{"compound": "heavily doped BP (F-43m) with 1.56% substitution of B by Be ([Be] = 6.7×10²⁰ cm⁻³)", "system": "periodically repeated neutral dopants, lattice constants fixed at the undoped r2SCAN values, no SOC", "method": "HSE06 on r2SCAN geometries", "remark": "this method missed its lab check", "Drude effective mass for an equal density of holes in the rigid bands of the undoped host [mₑ]": 0.398, "unscreened intraband plasma energy ħω_p of the dopant-free host with the Fermi level rigidly shifted to the same hole density [eV]": 1.52}
{"compound": "aluminum nitride", "system": "Sc(Al)-V(N) pair, charge +2, spin 1/2, about Cs symmetry, nucleus: Al with 3 N at 1.82 to 1.84 Å, 3.43 Å from the atom with the most spin", "method": "PBEsol on HSE06 geometries", "e²qQ/h of ²⁷Al [MHz]": 24.6, "Voronoi spin population of the atom [electrons]": 0.059}
{"compound": "SiI3N(C(CH3)(NCH3))(CH3)(ads) → Me-amd(ads) + SiI3(ads) on NiSi(010) with Ni/Si termination (axes b < a < c)", "system": "Me-amd: N,N'-dimethylacetamidinate", "method": "optB88-vdW//rev-vdW-DF2", "remark": "the same calculation in rev-vdW-DF2 missed its lab check; the path may rise further; only an estimate, as no saddle converged; further bonds break past the saddle", "transition-state energy referenced to the vapor-phase reactant [eV]": -1.61}
{"compound": "MoO2Cl2 adsorbed on fluorinated bixbyite In2O3(111), with 10.1 F per nm²", "system": "coverage 0.56 per nm², intact", "method": "rev-vdW-DF2//r2SCAN+rVV10", "remark": "not checked against measurements; one of several forms of this termination; at best metastable, as a reacted form is lower in r2SCAN+rVV10", "adsorption energy (negative if bound) [eV]": -1.19}
{"compound": "bare Ge(100), with buckled dimers (p(2×2))", "system": "surface Ge atom (bonded to 3 Ge, and to C of the adsorbate; 0.4 Å below the adsorbate-free surface's top heavy atom) beside the adsorbed product of the step AlMe3 → AlMe2* + Me*, coverage 0.78 per nm²", "method": "PBEsol ΔSCF on r2SCAN+rVV10 geometries", "remark": "its lab check passed, but had no case like this; a 3p hole stands in for the 3d one; the product may have lower forms", "Ge 3d5/2 binding energy (referenced to the vacuum level of the adsorbate-free surface, calibrated to one measured line) [eV]": 33.86, "XPS chemical shift of Ge 3d5/2 from the substrate component [eV]": 0.04}
{"compound": "InGaZnO4 in the amorphous state", "system": "reaction Zn-O + H2 → Zn-H + H-O of one molecule with one Zn-O bond, at one 1.99 Å bond picked for a low product, with the attacked Zn bonded to 4 O, and the leaving O to 1 Ga, 1 Zn and 1 In at angles of 100° and 116° to the bond", "method": "r2SCAN on r2SCAN+rVV10 geometries", "remark": "barely checked against measurements; a learned potential made the glass; other bonds change too; probably about 0.2 eV too low, to judge by coupled cluster on molecules; the search is unsure in glasses with a metal; reducing the cations instead may be far more favourable; includes a lasting rearrangement of the glass", "ETS (vs. free gas + empty glass) [eV]": 1.37}
{"compound": "amorphous Al2O3 between TaN(001) electrodes with 4.8 more O per nm²", "system": "N atom (bonded to 5 Ta at 2.07 to 2.34 Å; 2.3 Å from the defect's centre; 4.0 Å into the electrode from the electrode's other outer plane) at interstitial O (3.3 Å into the electrode from the electrode's outer plane) in a stack", "method": "r2SCAN ΔSCF", "remark": "atoms' shifts narrowly missed their lab check; one small model of the interface; the stack has a lower, rebuilt form; includes a wider rearrangement of the stack", "N 1s CEBE (zero at EF, scale calibrated to one measured line) [eV]": 397.07, "N 1s core-electron binding energy (CEBE) minus its mean inside the electrode without the defect [eV]": -1.08}
{"compound": "3C-SiC (space group F-43m) with 1.56% of the Si atoms replaced by B (7.6×10²⁰ cm⁻³)", "system": "periodically repeated neutral dopants, lattice constants fixed at the undoped r2SCAN values, no SOC", "method": "TASK on r2SCAN geometries", "remark": "not checked against measurements", "hole–dopant scattering potential (rms matrix element × cell volume) for states 0.62 Å⁻¹ apart and 0.14 eV from the band edge [eV Å³]": 22}
{"compound": "a-InGaZnO (In:Ga:Zn = 10:1:1)", "system": "O atom (neighbours In at 2.06 Å (which has 5 O), In at 2.11 Å (5 O), In at 2.15 Å (5 O)), quenched structure 5, no defects, broadening of 1 eV, energy axis shifted so the ZnO peak matches experiment", "method": "r2SCAN with half a core hole", "remark": "such values missed their lab check; a learned potential made the glass", "O K-edge XANES onset energy at σ = 0.25 Mb [eV]": 530.81, "centroid energy of the O K-edge absorption spectrum between 528 and 548 eV [eV]": 538.50, "O K-edge XANES peak energy (peak 1 of 2) [eV]": 533.4, "E_peak (O K-edge XAS, 2nd of 2 peaks) [eV]": 538.2}
{"compound": "titanium silicon carbide", "space_group": "P6_3/mmc", "system": "Bi(C)", "method": "RPBE on r2SCAN geometries", "remark": "not checked against measurements", "dissolution energy of Bi with bulk Bi and diamond as reference states [eV]": 8.26}
{"compound": "silicon carbodiimide nitride", "space_group": "Aea2", "system": "Ru(i), best-case growth conditions for incorporation, μ_Ru = 0 eV with the elemental standard state as zero", "method": "r2SCAN with HSE06 band edges", "remark": "a lower state may be missing; not checked against measurements", "formation energy in the +1 charge state with the Fermi level at the valence band maximum [eV]": 1.26, "formation energy in the 0 charge state with the Fermi level at the valence band maximum [eV]": 3.63, "formation energy in the -1 charge state with the Fermi level at the valence band maximum [eV]": 7.53, "formation energy in the -2 charge state with the Fermi level at the valence band maximum [eV]": 11.17, "defect formation energy E^f for a mid-gap Fermi level [eV]": 3.63}
{"compound": "B2H6 on the Si(100)-(2×1):F surface, one F on every dimer atom", "system": "intact molecule, surface coverage 0.85 nm^-2", "method": "HSE06-D3//r2SCAN+rVV10", "remark": "not checked against measurements", "adsorption energy (negative if bound) [eV]": -0.24}
{"compound": "gallium phosphide", "system": "Rh(Ga), total spin moment of 2 μB in the 0 charge state and 3 μB in the -1 charge state, with a metastable structure in the 0 charge state", "method": "HSE06", "transition level ε(-/0) measured from the VBM [eV]": 0.93, "transition level ε(-/0) measured down from the CBM [eV]": 1.33}
{"compound": "pristine Al(111)", "system": "ordered monolayer of the thiol C6H6S (R-SH → RS* + ½ H2, R = phenyl), 4.15 × 10¹⁴ molecules/cm², 2 per cell", "method": "optB88-vdW on rev-vdW-DF2 geometries", "remark": "not checked against measurements; a thicker slab binds a little more weakly", "reaction energy per molecule relative to the uncoated surface and gas-phase molecules (negative = favorable) [eV]": -1.55}
{"compound": "titanium trialuminide", "space_group": "I4/mmm", "system": "migration of the Br interstitial, Br sits on an Al site and kicks that Al out at equilibrium, highest saddle for migration in the (001) plane, coordination 3 Al, 2 Ti, off-site Al host atoms", "method": "r²SCAN", "smallest ħω of the three localized Br modes in a rigid host lattice [meV]": 20, "Br vibrational energy ħω (middle of three modes, frozen host lattice) [meV]": 25, "energy of the highest of the three local vibrational modes of Br in a frozen host lattice [meV]": 38}
{"compound": "zinc sulfide", "space_group": "F-43m", "system": "Zn-site Cu in the core of the 30° Zn-core Shockley partial, Burgers vector 1/6⟨112⟩, line along ⟨110⟩, glide plane (111), core structure: glide set, unreconstructed, one defect per 15.2 Å of line", "method": "r²SCAN", "remark": "this method missed its lab check in Si; includes the potential of a charged line, which depends on the cell", "defect–dislocation binding energy at EF = EV + 0.99 eV, positive for attraction [eV]": 1.07, "defect–dislocation binding energy at EF = EV + 1.88 eV, positive for attraction [eV]": 1.07}